Calculated properties

Q: What does r2SCAN+D3(BJ)-ATM give for triclinic C₁₄H₁₀N₄O₄ (P-1, no. 2)?
A: The theoretical bandgap energy is 2.9 eV.

Q: What does MACE-MPA-0+D3(BJ) (machine-learned potential) give for Li2ZrBr6 (P-31m)?
A: The K0 is 19 GPa.

Task: estimate the DFT (PBEsol) result for Ti5Ir6Al (Immm) (remark: without LO-TO splitting).
Answer: maximum zone-center phonon frequency (no LO-TO splitting) 353 cm-1

Task: estimate the MACE-MPA-0 (machine-learned potential) result for trigonal Sn₄Pb (P-3m1, no. 164).
Answer: ΔEf 0.0 eV atom⁻¹